DFT results

When BaTa2O6 (P-31m) (element: O) is calculated with DFT (r2SCAN), the energy to create one oxygen vacancy on a crystal facet is 5.74 eV. We ran hybrid DFT (HSE06) on SrCuBeGaSe4 (P31) and found that its theoretical E_g^dir is 2.70 eV. We ran DFT (r2SCAN) on the Nd2Ni2Sn (010) surface (Immm) (non-spin-polarized) and found that its vacuum work function is 3.8 eV. We ran DFT (r2SCAN) on BaCa(O2)2 (Pca21) and found that its cell volume per atom is 15 Å^3/atom. When RbKTa2Te2O12 (C2221) is calculated with hybrid DFT (HSE06), the ΔE_f is -2.0 eV per atom. We ran the study of a defect in HSE06 (in r²SCAN+rVV10's lattice) on the V_S defect in Tl4Ti3S14 (C2/c) and found that its acceptor transition level of the defect above the valence band maximum (HSE06) is 1.49 eV and its distance of the deepest V_S transition level from the closest band edge in HSE06 is 0.59 eV. When TlSb3(N3)12 (P1) is calculated with r²SCAN+rVV10, the theoretical energy gap is 0.9 eV. We ran DFT (r2SCAN) on TiTa2N2 (R-3m) and found that its density is 12.32 g cm⁻³, its decomposition energy (negative if stable) is 54 meV/atom, its cohesive energy of the solid is 7.38 eV per atom and its DOS at E_F is 0.42 per eV per atom. When the Ni3Al2Si3 (10-17) surface (R-3m) (non-spin-polarized) is calculated with DFT (r2SCAN), the surface energy is 1.6 J m⁻². When Ca6Dy4As6S3 (C2/m) is calculated with DD-RSH-CAM (remark: 4f levels left out), the theoretical energy gap is 0.8 eV. We ran r²SCAN+U+rVV10 on Co2TcO4(OH)3 (P-3) and found that its cell volume per atom is 12 Å^3/atom. We ran r²SCAN+rVV10 on the MoN2 (210) surface (Fd-3m) (remark: may be polar) and found that its surface energy is 1.2 J m⁻². When Rb2TlPt3Ir3B7N7Te12 (P3) is calculated with r²SCAN+rVV10, the density is 7.41 g cm⁻³, the decomposition energy (negative if stable) is 83 meV/atom and the cohesive energy of the solid is 5.17 eV per atom. We ran DFT (r2SCAN) on Hf6Ti2N9 (Immm) and found that its density is 10.80 g cm⁻³, its decomposition energy (negative if stable) is 17 meV/atom, its cohesive energy of the solid is 7.23 eV per atom and its DOS at E_F is 0.24 per eV per atom. When the (111) surface of BaSrSi4 (Pnma) is calculated with r²SCAN+rVV10, the surface energy is 0.7 J m⁻². When the CsMgI3 (10-10) surface (P63/mmc) is calculated with r²SCAN+rVV10, the surface energy is 0.2 J m⁻². We ran r²SCANh on MgV2O6 (P-3) and found that its net spin moment is 0.0 μB per atom. When SrTa2Se4 (Pbcm) is calculated with r²SCAN+rVV10, the density is 7.73 g cm⁻³, the decomposition energy (negative if stable) is 32 meV/atom and the cohesive energy of the solid is 5.50 eV per atom. When TiV2O4 (Fd-3m) is calculated with DFT (r2SCAN), the largest atom-resolved magnetic moment is 2.01 μ_B, the magnetization is 0.00 T and the energy of the lowest non-ferromagnetic order relative to the ferromagnetic state is -265.9 meV per magnetic atom. We ran r²SCANh on Cu16Mg8RuSi7Se24S8 (Cm) and found that its net spin moment is 0.0 μB per atom. We ran HSE06 with spin-orbit coupling on NaBiS2 (C2/m) and found that its difference between the direct and fundamental band gaps (HSE06+SOC) is 0.00 eV and its spin–orbit lowering of the HSE06 gap E_g is 0.86 eV. We ran DFT (r2SCAN) on the orthorhombic BeSiN2 (120) surface and found that its ionization potential (IP) is 5.7 eV. When TiWCS2 (P3m1) is calculated with r²SCAN+rVV10, the elastic shear modulus is 59 GPa and the modulus of elasticity in tension is 142 GPa. We ran DFT (r2SCAN) on La2Ta2O7Cl2 (C2/m) and found that its B_0 is 88 GPa.